Computed values

compound	space group	theory	bulk modulus K [GPa]	observed
Mn3Be3C (manganese beryllium carbide)	Fd-3m	r2SCAN	136	-
Mn3RuSi (manganese ruthenium silicide)	P2_12_12_1	r2SCAN	140	-
LiGaSi2As4	I-4	r2SCAN	65	-
lithium aluminium hydride (LiAlH4)	Pbcn	r2SCAN	41	-
Ni2SiO4	P63mc	r2SCAN+U	191	Ni2SiO4 (γ (spinel), Fd-3m): bulk modulus 216 GPa (adiabatic, ultrasonic)
Be2Sb2O7	P-1	r2SCAN	170	-
LaMoO4 (lanthanum molybdenum oxide)	P4/nmm	r2SCAN+U	48	-
Zr6Ni18CuAl14 intermetallic	Pm-3	r2SCAN	164	-
Re3Tc3MnB3 (rhenium technetium manganese boride)	P6_3mc	r2SCAN	314	-
Zn2SeS	P-42c	r2SCAN+rVV10	74	-
A15 Cr3Ge	-	PBEsol	253	-
TiTa5Mn6C2 (titanium tantalum manganese carbide)	I4_1md	r2SCAN	151	-
KLaRuH6 (potassium lanthanum ruthenium hydride)	F-43m	r2SCAN	56	-
Fe2TiO5	Cc	r2SCAN+U	186	-
ZrOSe	R-3m	r2SCAN+rVV10	52	-
Cs2CaTe2 (cesium calcium telluride)	Ibam	r2SCAN	14	-